## MnFe4Si7 (space group C2/m), large pair separation
r²SCAN results
electronic density of states near the Fermi level (within about 0.4 eV): 0.279 states/eV per atom
spin polarisation near the Fermi level: 24.24 %
total magnetization of the cell: 7.751 μB
largest local magnetic moment (spin contribution): 3.528 μB
pair interaction energy (negative = attractive): -0.008 eV

## Hg3Cd4Se3Te4 (space group Cm)
PBE0 results
computed width of the largest electronic gap close to E_F: 1.005 eV
computed HOMO-LUMO gap: 1.005 eV

## zinc-blende ZnTe, Co_Zn, substituted fraction x = 1/27
r2SCAN0 results
remark: doubtful: the step to a band edge, which was taken from another method's bands, may not hold here
computed width of the largest electronic gap close to E_F: 3.058 eV
computed HOMO-LUMO gap: 3.058 eV
experiment: undoped ZnTe (F-43m): band gap = 2.2 eV (approximate)

## Cd4Ac4AsP3O4 (space group I4mm)
r²SCAN results
orientationally averaged effective hole mass (harmonic average): 0.366 mₑ
E_mix (ref. AcCdPO and AcCdAsO, both P4/nmm): 0.976 meV per atom

## SrCaIr2In8 (space group Pmm2)
LDA results
electronic density of states near the Fermi level (within about 0.4 eV): 0.267 states/eV per atom
E_mix (ref. SrIrIn4 and CaIrIn4, both Pmma): 1.394 meV per atom

## ScSb3Se4Te2 (space group Cm)
rev-vdW-DF2 results
volume per atom: 28.1 Å3/atom

## InGa2AlAs4 (space group Amm2), Sn substituting for In, 1 in 8
PBEsol results
computed width of the largest electronic gap close to E_F: 0.279 eV
computed HOMO-LUMO gap: 0.000 eV

## Ag2NaAsO4 (space group I-42m)
r²SCAN results
effective mass of electrons: 0.33 mₑ